First-principles data

formula  symmetry  system  functional  remark  result
interstitial oxygen near the interface between amorphous Al2O3 and the underlying amorphous InGaZn4O7  -  1.4 Å into the amorphous Al2O3 from interface 2, bonded to 2 Al + 1 In at charge +1, bonded to 2 Al + 1 In at charge -2, Fermi level at the VBM of amorphous InGaZn4O7, against O2 molecules  HSE06  one site in one model; the defect moves or rebonds away from this site; not checked against measurements  ΔH_f (q = -2) 4.21 eV
BN  F-43m  B PKA, single 61.6 eV recoil event, 4 N nearest neighbours, 184-atom supercell at 0 K, initial velocity ~3° from [-1-1-1] and 68° from the vector to one of those neighbours, aimed to miss the N atom 4.7 Å ahead by 0.2 Å  r2SCAN molecular dynamics  -  t(E_pot,max) 43.8 fs; distance between the recoiling atom and its original site at the time of maximum PE 3.17 Å; minimum B–B distance reached in the cell 1.45 Å; minimum B–N distance reached in the cell 0.86 Å; minimum N–N distance reached in the cell 1.79 Å
monoclinic (P21/c) HfO2 with Pr on 6.25% of the cation sites and compensating vacancies on 1.56% of the O sites  -  stress-free, one quasi-random Hf30Pr2O63 cell  HSE06 on r2SCAN+rVV10 geometries  not checked against measurements  energy relative to the polar orthorhombic Pca2_1 phase -43.3 meV per formula unit
reaction Rh(EtCp)(chd)* → Rh(chd)* + (EtCp)* on Rh(211)  -  chd: 1,3-cyclohexadiene  harmonic transition-state theory on rev-vdW-DF2  this method missed its lab check on barriers; an adsorbate's ring lies on the surface, and has nearly left its metal; DFT didn't follow the whole path; the saddle is mainly another motion than the bond's breaking  200 °C forward rate constant, log10(k/s⁻¹) 11.6; 300 °C forward rate constant, log10(k/s⁻¹) 11.9; 400 °C forward rate constant, log10(k/s⁻¹) 12.1
amorphous In-Ga-Zn oxide (In:Ga:Zn = 1:3:6)  -  O atom (bonded to 2 Ga and 1 Zn; 3.57 Å from the defect) at an O vacancy (charge 0; the missing O was bonded to 2 Ga and 1 Zn; nearest metals Ga at 1.0 Å, Ga at 2.0 Å, Zn at 2.4 Å, Zn at 3.1 Å and Zn at 3.6 Å)  HSE06 on r2SCAN geometries  such values missed their lab check; a learned potential made the glass  ¹⁷O C_Q 5.02 MHz
isolated slab with 7 metal-atom layers built from bulk P42/nmc Hf0.5Zr0.5O2 in the (112) orientation  -  indices based on a 3.6 × 3.6 × 5.2 Å unit cell, layered Hf/Zr ordering, bare surfaces  one-shot HSE06 on r2SCAN+rVV10 orbitals and geometries  not checked against measurements; it may have no barrier to the lower form; only metastable  surface energy per unit area (mean of both faces) 1.50 J/m^2
Au impurity at the fcc-Cu Σ13(320)[001] STGB  -  solute on the most highly compressed Cu site, 0.69 nm² of boundary per solute atom  r2SCAN  this method missed its lab check  segregation energy relative to a substitutional site in bulk Cu (negative = favorable segregation) 0.10 eV
monoclinic HfO2  -  complex of a titanium dopant on a hafnium site and nitrogen at an interstitial site (Ti_{Hf}–N_{i}), total magnetic moment 0 μB for q = +3 and 1 μB for q = +2, metastable configuration at q = +3  HISS  such values missed their lab check  vertical emission energy for radiative electron capture at charge state +3 3.36 eV; vertical defect-to-conduction-band transition energy, initial charge +2 6.43 eV
homogeneous gas-phase protolytic reaction between Pt(CH3O)Cl(CO)2 and CH3OH producing Pt(CH3O)2(CO)2 and HCl  -  -  CCSD(T)//ωB97X-D3(BJ)  the same calculation in ωB97M-V missed its lab check on activation energies; a lower saddle may exist; its basis overbinds saddles with such heavy atoms, so the barrier is probably too low  singlet TS enthalpy at 298 K with respect to the isolated reactants (step 1 of 2) 53.4 kJ mol⁻¹
a free-standing (001) film of 6 cation layers cut from antipolar orthorhombic (Pbca) Hf0.5Zr0.5O2  -  indexed on a 10.0 × 5.2 × 5.1 Å cell, Hf and Zr in alternate planes, bare, doped with 2 La for Hf and 1 O vacancy per 53 Å² cell, dopants in the outermost cation layer  one-shot HSE06 on r2SCAN+rVV10 orbitals and geometries  not checked against measurements; the k-mesh can miss a band edge  IE (dopant-side face) 6.44 eV; IE (face away from the dopants) 7.83 eV; E_EA at the dopant-side face 1.90 eV; electron affinity E_ea of the film face away from the dopants 3.30 eV; theoretical band gap (counting any surface states) 4.53 eV
NV2  P-31m  gallium dopant on a nitrogen site (Ga_{N}), energetically preferred site among the inequivalent ones  RPBE on r2SCAN geometries  not checked against measurements  E_sol(Ga) vs. bulk Ga and N2 6.08 eV
•N≡Ga3 dangling bond with an added F, near the interface of Al2SiO5 on GaN(0001)  -  d = 1.2 Å into GaN, interface 2: N-polar GaN(000-1)/Al2SiO5  HSE06  one site in one model; the passivant doesn't stay bonded at the defect; the defect moves or rebonds away from this site; its depth differs with its charge  M_tot (spin) for charge state -1 1 Bohr magnetons; nearest-neighbour distance of the F atom (F–Al), q = -1 1.749 Å; IAO charge of the F atom, charge state -1 -0.57 e; Hirshfeld spin population of the most spin-polarized atom, N, charge state -1 0.76 Bohr magnetons
α-cristobalite SiO2(101) with 4.9 single silanols per nm²  -  reaction O-Si(OEt)3* + NH2 → O-Si(OEt)2(OCHMe)* + NH3 (hydrogen abstraction by a radical; following O-H* + Si(OEt)4 → O-Si(OEt)3* + EtOH; the grafted Si is bonded to one O of the surface), 1.63 nm² cell  HSE06-D3(BJ)//r2SCAN+rVV10  -  theoretical electronic gap of the thin slab model with its surface states prior to the reaction step 7.06 eV; E_HOMO (slab, vs. vacuum, before reaction) -8.00 eV; slab LUMO energy relative to vacuum before the reaction step -0.94 eV; theoretical HOMO–LUMO gap of the thin slab at the TS (including surface states) 3.22 eV; theoretical gap between the highest occupied and lowest unoccupied levels of the reacted thin slab (surface states included, any gaseous product removed) 3.67 eV; vacuum-referenced highest occupied level of the reacted slab once any volatile product has desorbed -4.82 eV
reaction Ir(acac)(CO)* → Ir(CO)* + acac* on Si-terminated IrSi(011) (axes b < a < c)  -  acac: acetylacetonate  optB88-vdW//rev-vdW-DF2  the same calculation in rev-vdW-DF2 missed its lab check; DFT didn't follow the whole path  E_a from the adsorbed reactant 0.19 eV
SnS2-supported ZrSSe layer (Se-Zr-S bottom to top) under the AbC AcB → AbC BaC sliding transition  -  site order bottom to top, uppercase = anion, coherently strained layers  LDA  not checked against measurements  interlayer shear strength τ_s out of AbC BaC stacking 508 MPa
the gas-phase oxidative addition MoBr4 + CH3OH → MoH(CH3O)Br4  -  -  transition-state theory with Eckart tunneling on ωB97M-V//ωB97X-D3(BJ)  this method missed its lab check on rates; spin-contaminated; needs a change of spin, so may be far slower; may be far slower at low pressure  log10 of the per-collision reaction probability for the singlet pathway at 100 °C in the high-pressure limit -34.7; log10 of the per-collision reaction probability for the singlet pathway at 200 °C in the high-pressure limit -28.4; log10 of the per-collision reaction probability for the singlet pathway at 300 °C in the high-pressure limit -24.2; log10 of the per-collision reaction probability for the singlet pathway at 400 °C in the high-pressure limit -21.3